Computed values

PET-OMAD-S (machine-learned potential) gives PbZnSe2 in R-3m (remark: without LO-TO splitting) a highest zone-center phonon of 160 cm⁻¹. HSE06@PBE gives LiNbO3 in R3c (at 12 GPa) a calculated smallest direct gap of 5.704 eV. Experiment gives LiNbO3 (R3c) at ambient pressure a smallest direct gap of 3.9 eV (single crystal, 298 K, direct transition). PBE gives ordered Ta₁.₅Nb₀.₅O₅ in Pm (+3.6% biaxial strain in the (001) plane, other dimensions held) (remark: doubtful) a hole mass (harmonic mean over directions) of 4.707 m_e. vdW-DF-cx predicts that ordered ZnS₀.₅Te₀.₅ in R3m has a volume of 23.8 Å³ per atom.